First-principles data

crystal, system, method, remark, average high-frequency dielectric constant ε∞
m-phase HfO₂ (P21/c) containing gallium at 12.5% and niobium at 12.5% of all cations, "unstressed, disorder represented by a single Hf₂₄Ga₄Nb₄O₆₄ quasirandom cell", PBEsol, not checked against measurements, 5.20
charge-compensated Al/Y co-doped polar orthorhombic Hf₀.₅Zr₀.₅O₂ (Pca2_1) with Al on 6.25% and Y on 6.25% of cation sites and vacancies on 3.12% of O sites, "unstressed, disorder represented by a single Hf₁₄Zr₁₄Al₂Y₂O₆₂ quasirandom cell", LDA, not checked against measurements, 5.15
"La+Ta co-substituted ZrO₂ with the tetragonal P42/nmc structure (cation-site fractions: 6.25% La, 6.25% Ta)", "unstressed, disorder represented by a single Zr₂₈La₂Ta₂O₆₄ quasirandom cell", r2SCAN, not checked against measurements, 5.04
monoclinic P21/c ZrO₂ with 12.5% cation-site Tm doping and 3.12% of O sites vacant for charge compensation, "unstressed, disorder represented by a single Zr₂₈Tm₄O₆₂ quasirandom cell", r²SCAN+rVV10, not checked against measurements, 4.68
"Pca2₁ HfO₂ with 9.38% Cd on cation sites, compensated by vacancies on 4.69% of O sites", "unstressed, disorder represented by a single Hf₂₉Cd₃O₆₁ quasirandom cell", LDA, not checked against measurements, 5.09
charge-compensated Al/Gd co-doped polar orthorhombic ZrO₂ (Pca2_1) with Al on 3.12% and Gd on 3.12% of cation sites and vacancies on 1.56% of O sites, "unstressed, disorder represented by a single Zr₃₀AlGdO₆₃ quasirandom cell", r2SCAN, not checked against measurements, 4.91
"Pca2₁ ZrO₂ with 3.12% Ba on cation sites, compensated by vacancies on 1.56% of O sites", "unstressed, disorder represented by a single Zr₃₁BaO₆₃ quasirandom cell", LDA, not checked against measurements, 5.47
charge-compensated La/Si co-doped polar orthorhombic ZrO₂ (Pca2_1) with La on 6.25% and Si on 3.12% of cation sites and vacancies on 1.56% of O sites, "unstressed, disorder represented by a single Zr₂₉La₂SiO₆₃ quasirandom cell", PBEsol, "not checked against measurements; the cell is held, and may deform if free", 5.38
monoclinic P21/c Hf₀.₅Zr₀.₅O₂ with 6.25% cation-site Sm doping and 1.56% of O sites vacant for charge compensation, "unstressed, disorder represented by a single Hf₁₅Zr₁₅Sm₂O₆₃ quasirandom cell", r²SCAN+rVV10, not checked against measurements, 4.66
monoclinic P21/c Hf₀.₅Zr₀.₅O₂ with 6.25% cation-site Dy doping and 1.56% of O sites vacant for charge compensation, "unstressed, disorder represented by a single Hf₁₅Zr₁₅Dy₂O₆₃ quasirandom cell", HSE06, not checked against measurements, 4.32
"tetragonal (P42/nmc) phase of ZrO₂ doped with Be on 3.12% of cation sites, with 1.56% of the O sites vacant for charge compensation", "lattice-matched to the polar phase's (001) plane under -2% biaxial strain, own minimum-energy orientation, cation disorder from a single Zr₃₁BeO₆₃ SQS", LDA, not checked against measurements, 5.50
tetragonal (P42/nmc) HfO2 with In on 3.12% of the cation sites and Ta on 3.12% of the cation sites, "stress-free, one quasi-random Hf30InTaO64 cell", r2SCAN, "not checked against measurements; the tetragonal cell is distorted, and is tetragonal only on average; the cell is held, and may deform if free", 4.72
tetragonal (P42/nmc) Hf0.5Zr0.5O2 with Ga on 12.5% of the cation sites and compensating vacancies on 3.12% of the O sites, "clamped to the polar phase's (001) plane at 0% biaxial strain, in its own lowest orientation, one quasi-random Hf14Zr14Ga4O62 cell", LDA, "not checked against measurements; the tetragonal cell is distorted, and is tetragonal only on average", 5.18
t-phase HfO₂ (P42/nmc) doped with 6.25% Sc (cation-site basis) and 3.12% F (anion-site basis), "unstressed, disorder represented by a single Hf₃₀Sc₂O₆₂F₂ quasirandom cell", PBEsol, not checked against measurements, 5.08
"tetragonal (P42/nmc) HfO2 with Zr on 25% of the cation sites, with the dopants filling adjacent cation planes in turn, normal to the polar phase's c axis", "stress-free, Hf24Zr8O64 cell", PBEsol, not checked against measurements, 5.28
tetragonal (P42/nmc) Hf0.5Zr0.5O2 with W on 6.25% of the cation sites and compensating vacancies on 3.12% of the cation sites, "stress-free, one quasi-random Zr15Hf14W2O64 cell", r2SCAN, "not checked against measurements; the tetragonal cell is distorted, and is tetragonal only on average", 4.90
tetragonal P42/nmc HfO₂ with Sn substituting 25% of the cations, "unstressed, disorder represented by a single Hf₂₄Sn₈O₆₄ quasirandom cell", r²SCAN+rVV10, "not checked against measurements; the tetragonal cell is distorted, and is tetragonal only on average", 4.61
monoclinic P21/c HfO₂ with 18.8% cation-site Y doping and 4.69% of O sites vacant for charge compensation, "unstressed, disorder represented by a single Hf₂₆Y₆O₆₁ quasirandom cell", r²SCAN+rVV10, not checked against measurements, 4.38
tetragonal (P42/nmc) HfO2 with Sc on 3.12% of the cation sites and F on 1.56% of the anion sites, "stress-free, one quasi-random Hf31ScO63F cell", HSE06, "not checked against measurements; the tetragonal cell is distorted, and is tetragonal only on average", 4.37
"polar orthorhombic (Pca21) HfO₂ with 12.5% Ce on the cation sites, the dopants filling adjacent cation planes in turn, normal to the b axis", fully relaxed Hf₂₈Ce₄O₆₄ supercell, r2SCAN, not checked against measurements, 5.00
monoclinic (P21/c) HfO2 with Sc on 18.8% of the cation sites and compensating vacancies on 4.69% of the O sites, "stress-free, one quasi-random Hf26Sc6O61 cell", r²SCAN+rVV10, not checked against measurements, 4.46
monoclinic (P21/c) Hf₀.₅Zr₀.₅O₂ with La on 6.25% and Al on 6.25% of cation sites and compensating vacancies on 3.12% of O sites, "unstressed, disorder represented by a single Hf₁₄Zr₁₄La₂Al₂O₆₂ quasirandom cell", HSE06, not checked against measurements, 4.27
tetragonal (P42/nmc) ZrO2 with Sn on 6.25% of the cation sites, "stress-free, one quasi-random Zr30Sn2O64 cell", PBEsol, not checked against measurements, 5.56
tetragonal (P42/nmc) ZrO2 with Zn on 3.12% of the cation sites and compensating vacancies on 1.56% of the O sites, "clamped to the polar phase's (111) plane at -2% biaxial strain, in its own lowest orientation, one quasi-random Zr31ZnO63 cell", LDA, not checked against measurements, 5.54